RuNiAl3 (I4mm), neutral Ru-on-Ni antisite, 25-atom cell, from the pure elements by DFT (r2SCAN) -> E$_{f}$ -0.41 eV
Ba2ZrSnO6 (Fm-3m), neutral O vacancy, 40-atom cell, from the pure elements by MACE-MPA-0+D3(BJ) (machine-learned potential) -> E$_{f}$ 4.95 eV
CsB$_{3}$C$_{5}$ (Amm2, No. 38), neutral C-on-B antisite defect (next to 2 B and 1 C), 36-atom supercell, referenced to the pure elements by DFT-PBEsol -> E$_{f}$ -1.84 eV
1T-HfS2 (P-3m1), neutral S interstitial, under -1% of biaxial strain in the (0001) plane, 27-atom cell, Hf-rich by MACE-MPA-0+D3(BJ) (machine-learned potential) -> E$_{f}$ 3.94 eV
Zn$_{2}$CdMg$_{2}$O$_{5}$ (R3m, No. 160), neutral O vacancy (site 2 of 5), 30-atom supercell, referenced to the pure elements by DFT-PBEsol -> E$_{f}$ 5.37 eV
GeSi$_{2}$ (C2/m, No. 12), neutral Ge-on-Si antisite defect (next to 2 Ge and 2 Si), biaxially strained by -3% in the (001) plane ({311} in cubic notation), cell of 36 atoms, germanium-rich conditions by PBE+D3(BJ) (remark: doubtful: it includes the strain energy of another functional's geometry) -> E$_{f}$ 0.15 eV
Au$_{2}$Y$_{3}$ (P4/mbm, No. 127), neutral H in an interstitial position, supercell of 30 atoms, under gold-rich conditions by DFT (r2SCAN) (remark: doubtful: it includes the strain energy of another functional's geometry) -> E$_{f}$ -0.91 eV
Sn$_{3}$Ge$_{5}$Si$_{4}$ (P3m1, No. 156), neutral Ge vacancy (site 5 of 5), 36-atom supercell, referenced to the pure elements by DFT (r2SCAN) -> E$_{f}$ 1.05 eV
zinc metasilicate (Cm, No. 8), neutral Si vacancy (5-fold site), 30-atom supercell, referenced to the pure elements by DFT-PBEsol -> E$_{f}$ 10.61 eV
Ta$_{2}$ScLuO$_{8}$ (C2, No. 5), neutral O vacancy (site 2 of 4), 24-atom supercell, referenced to the pure elements by SevenNet-l3i5 (machine-learned potential) -> E$_{f}$ 6.25 eV
selenium (P3$_{1}$21, No. 152), neutral O in an interstitial position, 27-atom supercell, referenced to the pure elements by DFT-PBEsol -> E$_{f}$ -0.11 eV
lithium calcium silicate (I$\bar{4}$2m, No. 121), neutral Ca-on-Li antisite defect, 32-atom supercell, referenced to the pure elements by DFT (LDA) (remark: doubtful: it includes the strain energy of another functional's geometry) -> E$_{f}$ 2.66 eV
TiNb2TaSi4 (Pmm2), neutral Ti-on-Nb antisite (next to 6 Si and 4 Ti), 32-atom cell, from the pure elements by DFT-PBE (remark: doubtful: it includes the strain energy of another functional's geometry) -> E$_{f}$ -0.19 eV
Al$_{2}$Ga$_{3}$InN$_{6}$ (Cm, No. 8), neutral N vacancy (next to 2 Al and 2 Ga), 36-atom supercell, referenced to the pure elements by PBE+D3 (remark: doubtful: it includes the strain energy of another functional's geometry) -> E$_{f}$ 4.77 eV
Sb2AsS2 (C2/m), neutral Sb-on-As antisite, 30-atom cell, from the pure elements by DFT (r2SCAN) -> E$_{f}$ 0.16 eV
Al$_{3}$GaN$_{4}$ (P$\bar{4}$3m, No. 215), neutral N vacancy, 32-atom supercell, referenced to the pure elements by PBEsol+D3(BJ) (remark: doubtful: it includes the strain energy of another functional's geometry) -> E$_{f}$ 5.37 eV